{"compound": "PtPd6Ag2", "space_group": "C2/m", "system": "(100) surface, 12.4 Å film", "method": "DFT-PBEsol", "density of states within about 0.2 eV of the Fermi level [states/eV per atom]": 1.497}
{"compound": "MgYAl(10-10)", "space_group": "P-62m, No. 189", "system": "19.0 Å film", "method": "HSE12s", "work function [eV]": 3.31}
{"compound": "MnPtGe", "space_group": "P-6m2", "system": "(11-20) surface, 8.5 Å film", "method": "DFT-r2SCAN", "net moment [μB/atom]": 1.41}
{"compound": "ilmenite-type MgTiO3", "system": "point defect As(O), 1 in 24", "method": "DFT-r2SCAN", "net spin moment of the cell [μB]": 1, "largest spin moment on one atom [μB]": 0.398}